With optB88-vdW//r²SCAN+rVV10, we obtain for dimethylbis(methylcyclopentadienyl)hafnium adsorbed on a full inhibitor layer of (dimethylamino)trimethylsilane (bound by SiMe3(NMe2) + H* → SiC3H9* + C2H7N; 2.8 per nm²), less one molecule per cell, on a-SiO2 with an OH site density of 4.1 sites/nm² (lateral cell area: 1.45 nm²) (remark: not checked against measurements; one patch of a glass that a learned potential made; the slab has a lower form) a molecular adsorption energy (negative if bound) of -1.13 eV.